First-principles data

CoRhTeO6 (P-31c) was studied in r²SCAN+U, where its Te 5p orbital occupancy per atom equals 1.2, its E_F-referenced center of mass of the occupied Te 5p partial DOS equals -6.52 eV, its O 2p orbital occupancy per atom equals 4.9 and its E_F-referenced center of mass of the occupied O 2p partial DOS equals -3.84 eV. Within DFT (r2SCAN), the La-Cu-Al compound LaCuAl (P21/c) is found to have an optical dielectric constant (real part, 633 nm) of -2.5 and an absorptive part ε_2 of the complex permittivity for 633 nm light of 19. Within r²SCAN+rVV10, CsMg4SbAs2 (P4/mmm) is found to have a Mg quadrupolar coupling magnitude of 9.69 MHz, a highest nuclear quadrupole resonance frequency of magnesium of 2.87 MHz, a Sb-site V_zz of 6.32 ×10²¹ V/m², an electric field gradient asymmetry η at the antimony nucleus of 0.00, a Sb quadrupolar coupling magnitude of 83.0 MHz and a highest nuclear quadrupole resonance frequency of antimony of 24.9 MHz. BaSrBiAt (R3m) was studied in r²SCAN+rVV10 shifted to the HSE06 gap, where its ordinary-ray index of refraction at a wavelength of 589 nm equals 3.13 and its refractive index at 589 nm for light polarized along c equals 3.19. BaPd2InAl (P4/nmm) was studied in DFT (r2SCAN), where its optical dielectric constant (real part, 633 nm) equals -13 and its absorptive part ε_2 of the complex permittivity for 633 nm light equals 12. the sodium copper arsenide Na3CuAs3 (C2/m) was studied in DFT (r2SCAN), where its maximum ρλ over the transport axes equals 63.1 ×10⁻¹⁶ Ω m². Within DFT (r2SCAN), the titanium bismuth sulfide Ti2BiS (R-3m) is found to have a partial DOS of Ti 3d states at E_F per eV and Ti atom of 1.29, a partial DOS of Bi 6s states at E_F per eV and Bi atom of 0.011, a partial DOS of Bi 6p states at E_F per eV and Bi atom of 0.32 and a partial DOS of S 3p states at E_F per eV and S atom of 0.025. ordered MgTe0.75Se0.25 (P-4m2) was studied in r²SCAN+rVV10, where its energy offset between the first and second valence bands equals 0.00 eV. Within r²SCAN+rVV10, the barium scandium arsenide BaSc2As2 (I4/mmm) is found to have a Bader partial charge averaged over Ba sites of 1.31 e, a Bader partial charge averaged over Sc sites of 1.38 e and a Bader partial charge averaged over As sites of -2.03 e. the cerium gold sulfide Ce2AuS4 (C2/m) was studied in r²SCAN+rVV10, where its formation energy from the elements equals -1.73 eV/atom. the rubidium silver zirconium selenide RbAg3ZrSe4 (P-43m) was studied in r²SCAN+rVV10, where its cell volume per atom equals 30.8 A^3/atom. Within r²SCAN+rVV10, C8H4B2S6 (P21/c) is found to have a Bader partial charge averaged over C sites of -0.20 e, a Bader partial charge averaged over H sites of 0.13 e, a Bader partial charge averaged over B sites of 1.16 e and a Bader partial charge averaged over S sites of -0.21 e. Rb4Ce3USe8 (R-3m) was studied in r²SCAN+rVV10, where its net spin moment equals 0.38 μ_B/atom. Within DFT (r2SCAN), Ba6Os2ON6 (R-3) is found to have a Bader partial charge averaged over Ba sites of 1.37 e, a Bader partial charge averaged over Os sites of 0.94 e, a Bader partial charge averaged over O sites of -1.44 e and a Bader partial charge averaged over N sites of -1.40 e. Within DFT (r2SCAN), Ba2NiRhGa6 (R-3m) is found to have a Ba-site V_zz of -7.27 ×10²¹ V/m², an electric field gradient asymmetry η at the barium nucleus of 0.00, a Ba quadrupolar coupling magnitude of 41.5 MHz, a highest nuclear quadrupole resonance frequency of barium of 20.7 MHz, a Ni-site V_zz of 2.45 ×10²¹ V/m² and an electric field gradient asymmetry η at the nickel nucleus of 0.00. the Sr-Au-Al compound Sr3Au2Al4 (C2/m) was studied in DFT (r2SCAN), where its maximum ρλ over the transport axes equals 25.8 ×10⁻¹⁶ Ω m². Cs4U(SCN)8 (P4/n) was studied in r²SCAN+rVV10, where its Cs-site V_zz equals 6.56 ×10²¹ V/m², its electric field gradient asymmetry η at the cesium nucleus equals 0.65, its Cs quadrupolar coupling magnitude equals 0.544 MHz and its highest nuclear quadrupole resonance frequency of cesium equals 0.111 MHz. the mercury manganese bromide HgMnBr4 (R-3m) was studied in hybrid DFT (HSE06), where its calculated direct gap E_g^dir equals 3.08 eV and its calculated band gap including spin-orbit coupling equals 2.96 eV. the barium manganese tantalum oxide Ba3Mn2TaO9 (C2/m) was studied in r²SCAN+U, where its Ta quadrupolar coupling magnitude equals 1425 MHz and its highest nuclear quadrupole resonance frequency of tantalum equals 305 MHz. SrNi(CN)4·5H2O (C2/m) was studied in r²SCAN+rVV10, where its formation energy from the elements equals -0.73 eV/atom. barium hafnium sulfide (R-3c) was studied in DFT (r2SCAN), where its Ba-site V_zz equals 3.49 ×10²¹ V/m², its electric field gradient asymmetry η at the barium nucleus equals 0.00, its Ba quadrupolar coupling magnitude equals 19.9 MHz, its highest nuclear quadrupole resonance frequency of barium equals 9.95 MHz, its Hf-site V_zz equals 2.39 ×10²¹ V/m² and its electric field gradient asymmetry η at the hafnium nucleus equals 0.00. C13H19ClO3 (P-1) was studied in r²SCAN+rVV10, where its C 2p orbital occupancy per atom equals 2.8, its occupied C 2p band centre relative to the VBM equals -4.65 eV, its H 1s orbital occupancy per atom equals 0.7, its occupied H 1s band centre relative to the VBM equals -4.86 eV, its O 2p orbital occupancy per atom equals 4.6 and its occupied O 2p band centre relative to the VBM equals -3.41 eV. Within DFT (r2SCAN), the V-Cr-Rh compound V2CrRh (P4/mmm) is found to have a mean ε2 over 800–2500 nm (interband only, no Drude term) of 46. the barium zinc tin germanide BaZn2SnGe (I4mm) was studied in DFT (r2SCAN), where its Ba 5p orbital occupancy per atom equals 6.0, its E_F-referenced center of mass of the occupied Ba 5p partial DOS equals -14.00 eV, its Zn 3d orbital occupancy per atom equals 10, its E_F-referenced center of mass of the occupied Zn 3d partial DOS equals -7.70 eV, its Sn 5s orbital occupancy per atom equals 1.6 and its E_F-referenced center of mass of the occupied Sn 5s partial DOS equals -7.72 eV. K2NaAsO4 (P21/m) was studied in DFT (r2SCAN), where its conduction-band effective mass at 12° from the a axis equals 0.46 m0, its electron effective mass m_e* along the b direction equals 0.49 m0 and its electron effective mass along a direction 12° from the reciprocal axis c* equals 0.50 m0. the rubidium potassium tin chloride Rb2KSn2Cl7 (C2/m) was studied in r²SCAN+rVV10, where its energy offset between the first and second valence bands equals 0.51 eV. BaMg2MnTe4 (Cmcm) was studied in r²SCAN+rVV10, where its average Bader volume per Ba atom equals 28.3 Å³, its average Bader volume per Mg atom equals 7.2 Å³, its average Bader volume per Mn atom equals 14.9 Å³ and its average Bader volume per Te atom equals 46.2 Å³. Within DFT (r2SCAN), the Mg-Pd-Cu compound MgPd5Cu4 (P4/mmm) is found to have a bare Drude plasma energy of 5.55 eV, a minimum Drude plasma frequency over polarization directions of 5.15 eV, a −Re(ε)/Im(ε) at a wavelength of 633 nm of 0.48, a percentage of solar radiation absorbed by an opaque slab of 36 %, a light transmittance τ_v of a 10 nm layer of 26 % and a hyperbolic bandwidth of 0.00 eV. the potassium nickel neptunium sulfide K2Ni2NpS4 (C2/m) was studied in r²SCAN shifted to the HSE06 gap, where its refractive index n for 589 nm light polarised almost normal to the a–b plane equals 2.37, its refractive index at 589 nm in a direction 12° from the b axis equals 3.72 and its n(589 nm) at 11° from the a axis equals 5.03. Y8In2Ga (C2/m) was studied in DFT (r2SCAN), where its Curie-Weiss temperature θ_CW equals 69 K. the Mg-Rh-Bi compound Mg2Rh3Bi (P-3m1) was studied in DFT (r2SCAN), where its wavelength of the reflectance dip equals 740 nm and its reflectance at the dip equals 51 %. the yttrium nickel indium silicide Y3NiIn3Si2 (P-62m) was studied in DFT (r2SCAN), where its Bader partial charge averaged over Y sites equals 1.58 e, its Bader partial charge averaged over Ni sites equals -0.90 e, its Bader partial charge averaged over In sites equals -0.25 e and its Bader partial charge averaged over Si sites equals -1.55 e.